First-principles data

r²SCAN molecular dynamics gives the Ga primary knock-on atom (PKA) in GaN in #186 (wurtzite structure, bonded to 4 N, 192-atom cell at 0 K, kicked along [-0.73 1 -0.27 -0.28], 43° from pointing at a bonded neighbour, on a line that passes 1.0 Å from the N atom 3.6 Å ahead, one trajectory after a recoil of 61.6 eV) a kinetic energy of the struck atom (at 58.05 fs) of 1.31 eV and a kinetic energy of the struck atom (at 85.77 fs) of 0.80 eV.

ωB97M-V//ωB97X-D3(BJ) gives the gas-phase dissociative electron attachment e⁻ + W(CO)5(NCMe) → W(CO)4(NCMe)⁻ + CO (NCMe: acetonitrile) (remark: not checked against measurements) a thermochemical threshold energy at 0 K of 0.26 eV.

r²SCAN-D4/SMD//B3LYP-D4 predicts that the aqueous cleavage of the Si-C bond of Si(CH3)(OH)2-CH3 (a cluster model of a low-k organosilicate) by acid hydrolysis with H3O⁺ (3 further explicit waters, etchant at 1 mol/L, dissociative path) (remark: this method missed its lab check; no saddle was found, so a constrained structure stands in for it; probably too high, as the hydronium must stay beside the bond) has a Gibbs energy of the second transition state relative to the separated reactants (Si-O forms, 25 °C) of 104.1 kJ/mol.

rev-vdW-DF2 with HSE06 band edges predicts that a substitutional gold impurity at the bismuth site in rhombohedral Bi2Se3 in #166 (with the pure elements as reservoirs) (remark: not checked against measurements) has a formation energy with Fermi level in mid gap of 1.87 eV and a most stable charge with Fermi level in mid gap of -2 e.

r²SCAN+rVV10 on rescaled rev-vdW-DF2 geometries gives Ag in place of one Ti atom 0.2 Å below the Si/Ti-terminated Ti5Si3(0001) surface (remark: the same calculation in rev-vdW-DF2 missed its lab check on pure metals; the slab may have a lower magnetic state; reference state: not fully relaxed) a segregation energy (from the like site 5.1 Å deep, negative if this site is favored) of -1.36 eV.

r²SCAN predicts that an O atom (bonded to 2 Ga and 1 Zn; 2.72 Å from the defect) at interstitial H (charge -1; as a hydroxyl; nearest metals Zn at 2.4 Å, Ga at 2.4 Å, Ga at 2.6 Å, Ga at 2.8 Å and Zn at 3.1 Å) in non-crystalline In–Ga–Zn oxide with [In]:[Ga]:[Zn] = 1:3:6 (remark: not checked against measurements; a learned potential made the glass; metals trap two of the electrons, and in HSE06 such forms are almost never as stable as charge +1; without the cell's charged background, about 0.2 eV higher per unit of positive charge; with the core hole its sign may differ) has an initial-state O 1s binding-energy shift (relative to its element's mean in the defect-free film) of 0.07 eV and an initial-state O 1s binding-energy shift (relative to the same atom without the defect) of -0.36 eV.

r²SCAN+rVV10//rev-vdW-DF2 predicts that the reaction CHCC* → CCC* + H* on Co/Si-terminated CoSi2(110) (remark: the same calculation in rev-vdW-DF2 missed its lab check) has an activation barrier from the adsorbed reactant of 1.52 eV.

r²SCAN gives an O atom (bonded to 3 In and 1 Zn; 4.00 Å from the defect) at an O vacancy holding two H (charge 0; as two H on metals; the missing O was bonded to 3 In and 1 Ga; nearest metals Ga at 1.8 Å, In at 2.3 Å, In at 2.4 Å, In at 2.5 Å and In at 3.6 Å) in amorphous In-Ga-Zn oxide (In:Ga:Zn = 10:1:1) (remark: such values missed their lab check; a learned potential made the glass; includes a lasting rearrangement of the glass; the sign means little, as η is near 1) a quadrupole coupling C_Q of ¹⁷O of -1.82 MHz and a field-gradient asymmetry η of 0.95.